Q: What does PBEsol give for CuPt-ordered In2SbAs?
A: The energy relative to the P-4m2 order is 3.302 meV/atom.

Task: estimate the revTPSS result for rubidium yttrium cadmium nitride (RbYCdN2) (Ima2, #46) (remark: doubtful: it includes the strain energy of another functional's geometry).
Answer: energy relative to the P-4m2 order 105.6 meV/atom

Task: estimate the PBE result for Mg2SSe (Ima2, #46).
Answer: energy relative to the P-4m2 order 1.128 meV/atom

Task: estimate the PBE result for aluminum gallium arsenide (AlGaAs2) (F-43m, #216).
Answer: energy relative to the P-4m2 order -0.876 meV/atom

Q: What does GFN1-xTB (tight binding) give for SnSi3Ge4 (I-42m)?
A: The energy relative to the P-4m2 order is -20.24 meV/atom.

Task: estimate the LDA result for indium aluminum phosphide (InAlP2) (Ima2, #46) (remark: doubtful: it includes the strain energy of another functional's geometry).
Answer: energy relative to the P-4m2 order 6.680 meV/atom

Task: estimate the PBE result for indium gallium antimonide (InGaSb2) (Ima2, #46) (remark: doubtful: it includes the strain energy of another functional's geometry).
Answer: energy relative to the P-4m2 order 2.779 meV/atom

Q: What does PBEsol give for CuPt-ordered Ga2PAs (R3m)?
A: The energy relative to the P-4m2 order is 1.714 meV/atom.